DFT results

compound; symmetry; case; functional; calculated band gap [eV]; experiment
NaZnCdAlSe3S; #1; -; r2SCAN+D4; 2.13; -
zinc-blende CdTe; F-43m; -0.5% uniaxial strain along [111]; DFT-r2SCAN; 1.14; unstrained CdTe (F-43m): band gap = 1.56 eV (0 K)